HSE run on zirconium titanium vanadium nitride (ZrTi₄VN₆) (#1), neutral vacant nitrogen site (next to 3 Ti, 2 V and 1 Zr), cell size N_atoms = 36 finished: density of electronic states g(E) within roughly 0.4 eV on either side of the Fermi level = 0.319 states/eV per atom
LDA run on InAl₇P₄As₄ (#6), neutral vacant phosphorus site (site 4 of 4), cell size N_atoms = 32 (remark: doubtful) finished: total spin moment m_s of the cell = 0.334 μB, maximum atom-resolved spin moment = 0.082 μB
PET-OMat-S (machine-learned potential) run on intermetallic V₃WCr (#12), (001) face, 17.5 Å thick film finished: specific surface energy = 2.83 J/m²
r²SCAN run on Sn2Ge2SeTe3 (Cm), Br substituting for Te (site 3 of 3), 16.7% Br (remark: doubtful: the cells may differ in a second way, such as a distortion that only some of them made, so their differences needn't come from the stated change) finished: length of lattice vector a = 14.04 Å, b-axis length = 4.472 Å, length of lattice vector c = 7.654 Å, relative change in volume per atom = -0.223 %
HSE run on Ge₃Si₃C₄ (#44), substitutional phosphorus on the germanium site (site 1 of 3), 1/15 substitution finished: density of electronic states g(E) within roughly 0.4 eV on either side of the Fermi level = 0.109 states/eV per atom
r²SCAN run on PbSnPo₂ (#166), (112̄0) face, 9.2 Å thick film finished: calculated minimum vertical band gap = 0.671 eV
HSE12 run on NaAlP₂Se₆ (#5), 2D sheet, 2-layer-thick film (remark: doubtful: differences from other cells or methods may come from unequal k-meshes, smearings or other settings) finished: calculated band gap = 3.41 eV
r²SCAN run on intermetallic Nb₆PtGa (#139), (100) face, 9.5 Å thick film finished: workfunction = 4.57 eV
r²SCAN run on intermetallic ScPt₂Zn₃ (#191), neutral scandium-on-zinc antisite, cell size N_atoms = 36 finished: density of electronic states g(E) within roughly 0.4 eV on either side of the Fermi level = 0.455 states/eV per atom
r²SCAN run on strontium magnesium germanide (SrMg₄Ge₃) (#123), neutral vacant germanium site (8-fold site), cell size N_atoms = 32 finished: density of electronic states g(E) within roughly 0.4 eV on either side of the Fermi level = 0.223 states/eV per atom
HSE run on indium aluminum sulfide (InAlS₂) (#12), (110) face, 10.1 Å thick film finished: valence band maximum below the vacuum level = 5.02 eV
GGA-PBEsol run on intermetallic IrCoNiAl₃ (#38), neutral vacant cobalt site, relative to the pure elements, supercell of 24 atoms finished: energy of formation = 0.73 eV
r²SCAN+rVV10 run on niobium nickel boride (NbNiB₂) (#62), (001) face, 4.1 Å thick film finished: workfunction = 4.87 eV
PET-MAD-S 1.6 (machine-learned potential) run on intermetallic SrMg₂InSn (#107) finished: elastic constant C44 = 29.15 GPa, Poisson's ratio ν_H in the Hill approximation = 0.217, polycrystalline P-wave velocity = 4.082 km/s, speed of sound (shear waves, polycrystal) = 2.454 km/s, Debye temperature Θ_D from the average sound velocity = 266.2 K
SevenNet-0 (machine-learned potential) run on Zr4RhGe (I422), (100) surface, 9.8 Å film finished: specific surface energy = 1.94 J/m²
mTASK run on MgSiO₃ post-perovskite (#63), substitutional rhodium on the magnesium site, 1/12 substitution finished: total spin moment m_s of the cell = 0.998 μB, maximum atom-resolved spin moment = 0.810 μB
LDA run on platinum palladium selenide (Pt₂PdSe₆) (#162), 2D sheet, 1-layer-thick film finished: valence band maximum below the vacuum level = 5.67 eV
MS0 run on beta-Ga₂Se₃, substitutional scandium on the gallium site (site 2 of 2), 1/20 substitution (remark: doubtful: it includes the strain energy of another functional's geometry) finished: substitution energy E_sub = -2.08 eV
PET-MAD-S 1.6 (machine-learned potential) run on lanthanum palladium gallium silicide (LaPdGa₂Si) (#44) finished: volume = 18.8 Å^3/atom
GGA-PBEsol run on intermetallic Ag₄In₅, thin (100)-oriented layer, approximately 10 Å thick, with Au on the outermost In sites (remark: doubtful: the cells may differ in a second way, such as a distortion that only some of them made, so their differences needn't come from the stated change) finished: workfunction = 4.29 eV
r²SCAN run on VSnS₂Se₂ (#164), substitutional chromium on the vanadium site, 1/4 substitution finished: density of electronic states g(E) within roughly 0.4 eV on either side of the Fermi level = 0.303 states/eV per atom, spin polarization ratio near the Fermi energy = 72.01 %, total spin moment m_s of the cell = 5.313 μB, maximum atom-resolved spin moment = 2.909 μB
PBEsol+SOC run on intermetallic MnRu₅Al₄ (#123), (110) face, 4.2 Å thick film finished: density of electronic states g(E) within roughly 0.2 eV on either side of the Fermi level = 1.252 states/eV per atom, maximum atom-resolved spin moment = 2.784 μB, maximum absolute m_orb over all atomic sites = 0.036 μB
GGA-PBEsol run on titanium zinc antimonide (Ti₈ZnSb₂) (#2), neutral vacant titanium site (site 3 of 4), cell size N_atoms = 33 (remark: doubtful: it relaxed to a cell whose proportions differ from the given one's by over 8%) finished: density of electronic states g(E) within roughly 0.4 eV on either side of the Fermi level = 1.160 states/eV per atom
r²SCAN run on Ir3Ni (P-6m2), (11-20) surface, 6.7 Å film finished: density of electronic states g(E) within roughly 0.2 eV on either side of the Fermi level = 1.491 states/eV per atom
r²SCAN run on SnGe₂Si₃N₈ (#166), neutral tin-on-silicon antisite, cell size N_atoms = 28 finished: average outward breathing displacement of the defect's nearest neighbours = 0.148 Å, maximum atomic displacement in the host lattice = 0.170 Å
HSE run on strontium aluminum selenide (SrAl₂Se₄) (#66), substitutional tin on the aluminum site, 1/16 substitution finished: calculated max. energy gap near E_F = 1.671 eV, calculated HOMO-LUMO gap = 0.853 eV, total spin moment m_s of the cell = 1 μB, maximum atom-resolved spin moment = 0.202 μB
HSE run on Pb₄Sn₂Se₅Te (#156), substitutional indium on the lead site (site 1 of 4), 1/12 substitution (remark: doubtful: it includes the strain energy of another functional's geometry) finished: substitution energy E_sub = 0.57 eV
GGA-PBEsol run on barium calcium oxide (BaCaO₂) (#62), (010) face, 7.3 Å thick film finished: specific surface energy = 0.86 J/m²
SG4 run on zinc tin bismuth antimonide (ZnSnBiSb) (#9) finished: volume = 32.3 Å^3/atom
HSE run on titanium palladium phosphide (TiPdP) (#62), (001) face, 14.6 Å thick film (remark: doubtful: it includes the strain energy of another functional's geometry) finished: specific surface energy = 1.79 J/m²
r²SCAN run on LiErNiSn (F-43m) finished: magnetization M = 0.75 Bohr magnetons per atom
r²SCAN run on calcium magnesium cobalt oxide (CaMgCo₃O₈) (#8) finished: ρ_calc = 4.546 g/cm^3, mean nearest-neighbour distance = 1.888 Å, length of lattice vector a = 10.40 Å, b-axis length = 5.677 Å, length of lattice vector c = 4.836 Å, conventional-cell β = 109.2 °